Computed values

[r2SCAN meta-GGA] wurtz-stannite HgCu2SiS4, substitutional Zn impurity at the Hg site (Zn_Hg), sublattice concentration 1/4: a = 7.532 angstrom, cell parameter along the b axis = 6.443 angstrom, cell parameter along the c axis = 6.231 angstrom, average nearest-neighbor distance at the 4-coordinate dopant site = 2.379 angstrom, lattice volume change on a per-atom basis = -1.571 %